1. trinickel aluminide [Pm-3m], L12-ordered, fully relaxed [100] tensile test: RPBE (remark: past the first instability in PBEsol) true tensile stress at 12.5% strain 17.4 GPa, true tensile stress at 15% strain 20.4 GPa, true tensile stress at 17.5% strain 23.2 GPa, true tensile stress at 20% strain 25.7 GPa, true tensile stress at 22.5% strain 27.8 GPa, true tensile stress at 25% strain 29.7 GPa
2. C [Fd-3m], Al on C's site next to B on C's site, charge -1, C3v symmetry: HSE06 at r2SCAN's lattice ⟨d(B–C)⟩ over 3 C neighbors of the defect B 1.533 angstrom
3. amorphous indium-gallium oxide (3:1 In:Ga), O atom (bonded to 4 In; 3.82 Å from the defect) at interstitial H (charge -1; as a hydroxyl; nearest metals In at 2.6 Å, In at 2.6 Å, In at 3.0 Å, In at 3.0 Å and Ga at 3.2 Å): DFT-r2SCAN (remark: such values missed their lab check; a learned potential made the glass; it may ionize in a larger cell; metals trap two of the electrons, and in HSE06 such forms are almost never as stable as charge +1; includes a lasting rearrangement of the glass) C_Q(¹⁷O) -1.17 MHz, asymmetry parameter of the nuclear quadrupole interaction 0.88
4. C_Si near the SiO2/4H-SiC heterointerface, model 3 with both polar faces, SiO2/4H-SiC interface #1 (Si-face, (0001)), 4.7 Å on the amorphous SiO2 side, bonded to 4 O: HISS (remark: one site in one model; shallow levels aren't counted) q (stable for all EF in the 4H-SiC gap) 0.00 e
5. bare Au(111), ordered monolayer of the phosphonic acid C2H7O3P (R-PO(OH)2 → RPO3H* + ½ H2, R = ethyl), 3.92 molecules per nm², 2 per cell: optB88-vdW on rev-vdW-DF2 geometries (remark: not checked against measurements; without the herringbone reconstruction) grafting energy per molecule from the vapour onto the ungrafted surface (favourable when negative) -0.68 eV
6. transition state for conversion of PtF6 and CH3SH into Pt(CH3S)F5 and HF by homogeneous vapor-phase protonolysis, triplet pathway, step 2 of 2: ωB97X-D3(BJ) net unpaired spin population on the atoms from the first reactant 0.50
7. amorphous In-Ga oxide (In:Ga = 1:5), Ga atom (bonded to 4 O; 3.93 Å from the defect) at an O vacancy holding one H (charge +1; as H on metal; the missing O was bonded to 3 Ga; nearest metals Ga at 2.0 Å, Ga at 2.1 Å, Ga at 2.2 Å, In at 3.5 Å and In at 3.7 Å): LAK on r2SCAN geometries (remark: such values missed their lab check; a learned potential made the glass) ⁷¹Ga quadrupole coupling C_Q (eQV_zz/h) 15.0 MHz
8. a Si dangling bond (backed by two Ge and one O) near the interface of HfO2/SiO2 on Si0.75Ge0.25(001) strained to Si, 0.4 Å into the Si0.75Ge0.25 from interface 4, the lower (001) face of Si0.75Ge0.25 against SiO2, total charge 0, reaction: Si-H + H2S → Si-SH + H2: r2SCAN+rVV10 + transition-state theory with a kT/h prefactor (remark: one path at one site in one model; the products have a lower arrangement; not checked against measurements) log10(k_reverse [s⁻¹]) at 125 °C, incl. ZPE 0.5, log10(k_reverse [s⁻¹]) at 400 °C, incl. ZPE 5.8
9. SiH3SiH2 adsorbed on Si-terminated IrSi(011) (b < a < c) precovered with 5.1 F nm⁻², supercell area of 1.57 nm²: r2SCAN+rVV10//rev-vdW-DF2 (remark: the same calculation in rev-vdW-DF2 missed its lab check on clean surfaces; a bond is so stretched that an adsorbate may be little more than its pieces; an adsorbate has partly split) change in adsorbate binding energy from the clean surface (positive = weakened, negative = strengthened) 0.08 eV
10. the gas-phase reaction Hf(CH3O)(MeCp)2(CH3) + SiH(NH2)3 → HfH(MeCp)2(CH3) + Si(NH2)3(OCH3), second reactant: a molecular model of a hydride on nitride; surface modeled: silicon nitride: transition-state theory with Eckart tunneling on r2SCAN-D4//ωB97X-D3(BJ) (remark: not checked against measurements; part of the path wasn't followed, so the barrier may be higher) log₁₀ of the second-order rate constant (cm³ molecule⁻¹ s⁻¹) in the infinite-pressure limit at 100 °C -20.3, log₁₀ of the second-order rate constant (cm³ molecule⁻¹ s⁻¹) in the infinite-pressure limit at 200 °C -19.6, log₁₀ of the second-order rate constant (cm³ molecule⁻¹ s⁻¹) in the infinite-pressure limit at 300 °C -19.1, log₁₀ of the second-order rate constant (cm³ molecule⁻¹ s⁻¹) in the infinite-pressure limit at 400 °C -18.7
11. La,Cl-codoped polar orthorhombic Hf0.5Zr0.5O2 (Pca2₁) with La on 6.25% of cation sites and Cl on 3.12% of anion sites, fully relaxed, one Hf15Zr15La2O62Cl2 SQS, uniform switching through the tetragonal P4_2/nmc structure: HSE06 on r2SCAN+rVV10 geometries (remark: the tetragonal structure is distorted) calculated electronic band gap (at the transition state) 5.37 eV
12. amorphous indium-zinc oxide (5:1 In:Zn), 8 non-hydroxyl O atoms (those within 4 Å of the defect) at interstitial H (charge -1; as a hydroxyl; nearest metals Zn at 2.6 Å, In at 2.6 Å, In at 2.7 Å, In at 2.8 Å and In at 2.8 Å): DFT-r2SCAN (remark: not checked against measurements; a learned potential made the glass; it may ionize in a larger cell; metals trap two of the electrons, and in HSE06 such forms are almost never as stable as charge +1; includes a lasting rearrangement of the glass; without the cell's charged background, about 0.2 eV higher per unit of positive charge) average initial-state O 1s core-level binding energy shift relative to the same atoms in the defect-free structure -0.13 eV
13. SiI3OH* dissociating to SiI3* + OH* on Mo/Si-terminated tetragonal MoSi2 (110): harmonic transition-state theory on r2SCAN+rVV10//rev-vdW-DF2 (remark: the same calculation in rev-vdW-DF2 missed its lab check on barriers) lg(k_fwd/s⁻¹) at 200 °C -1.5, lg(k_fwd/s⁻¹) at 300 °C 1.0, lg(k_fwd/s⁻¹) at 400 °C 2.7, log10 of the reverse rate constant in s⁻¹ at 300 °C, per site at unit coverages 1.6, log10 of the reactive sticking coefficient at 300 °C 0.0
14. gallium nitride, copper dopant on a gallium site, 1×10^20 uncharged defects per cm³, each with 2 unpaired electrons: PBEsol (partly with r2SCAN force constants) + T-matrix and Boltzmann transport (remark: the same calculation in r2SCAN missed its lab check; leaves out scattering by the defect's spin or reorientation; rough, as its electronic state depends on the k-points; sensitive to a small gap between the defect's levels) κL (⊥ c, 300 K) 73.1 W/m·K, c-axis lattice thermal conductivity κL at 300 K 73.7 W/m·K
15. bare hexagonal La2O3(0001), ordered monolayer of the alcohol C4H10O (R-OH → RO* + H*, R = butyl, H* on a surface anion): r2SCAN+rVV10 on rev-vdW-DF2 geometries (remark: this kind of calculation missed its lab check; at one density or more, includes a rearrangement of the surface) most favourable monolayer density in terms of energy per molecule (of 2.99, 3.74 and 4.99) 3.74 molecules/nm²
16. the gas-phase addition Nb((CH3)3CN)(N(CH3)2)3 + N2H4 → Nb((CH3)3CNH)(N(CH3)2)3(NH2NH): ωB97X-D3(BJ) Hirshfeld partial charge on the Nb atom of the first reactant 0.78 e, H–N interatomic distance for the bond undergoing reaction in the second reactant 1.02 angstrom, MBO(H–N) for the reacting bond in the second reactant 0.99